- single Mn atom adsorbed on Ir(111) at a biaxial strain of −3%: r2SCAN+rVV10 shortest distance to an Ir atom at the transition state of the lowest-barrier hop 2.46 Å, perpendicular height at the transition state for the most favourable hop, referenced to the clean surface's highest atom 2.07 Å, Bader charge in the transition state (TS) of the easiest hop 0.84 e, absolute Hirshfeld spin moment of the adatom at the saddle point of the easiest hop 4.51 μB
- Si-terminated tetragonal MoSi$_2$(112) with one Mo atom 1.1 Å below the surface replaced by Nb: rev-vdW-DF2 z(Nb) − z(top atoms of clean surface) -1.03 Å, off-center displacement of Nb 0.12 Å, distance from the niobium atom to its nearest silicon neighbor 2.55 Å, Bader charge of the niobium atom 0.74 e, maximum relaxation distance of any host atom 0.10 Å
- amorphous Ga-Zn oxide (Ga:Zn = 2:1), Ga atom (neighbours O at 1.87, 1.90, 1.92, 1.95 and 2.09 Å; nearest metal Ga at 2.94 Å; 2.3 Å from the defect) at interstitial H (charge +1; as a hydroxyl; nearest metals Ga at 2.3 Å, Zn at 2.5 Å, Zn at 2.5 Å, Ga at 2.9 Å and Ga at 3.1 Å): LAK ΔSCF on r2SCAN geometries (remark: not checked against measurements; a learned potential made the glass; without the cell's charged background, about 0.2 eV higher per unit of positive charge) Ga 2p XPS binding energy shift vs. the mean over Ga atoms in the defect-free film 0.21 eV
- 4H-SiC in P63mc, S on C's site next to interstitial N, in its lowest form at each charge: HSE06 (remark: it may have changed its form; not checked against measurements) (+1/-1) charge transition level above the VBM at -2% biaxial strain in the (001) plane 2.649 eV